We ran DFT (PBEsol) on MgY<sub>2</sub>ZrN<sub>4</sub> (I-42m, #121) and found that its lowest zone-center optical phonon frequency (negative if imaginary) is 171.6 1/cm, its mean clamped-ion dielectric constant is 6.550, its polarization-averaged long-wavelength refractive index is 2.559 and its linear birefringence (e-ray index minus o-ray index) is 0.053.
When γ-indium monoselenide (R3m, #160) ((0001)-plane biaxial strain: -1.2%) is calculated with HSE06+D3(BJ), the computed VBM–CBM gap is 1.40 eV. Experiment gives unstrained InSe (γ, R3m) a band gap of 1.25 eV (single crystal, 298 K, PL peak energy, exfoliated multilayer flake about 20 nm thick, photoluminescence).